Simulation summary

Crystal, System, Method, Remark, "Segregation energy at the most stable site, relative to the most stable site in bulk Mo (negative = bound) [eV]"
silver as an impurity at the Σ = 11 (113) symmetrical tilt boundary about [1-10] in b.c.c. molybdenum, 1.01 solute atoms per nm², DFT (r2SCAN), this method missed its lab check, -1.43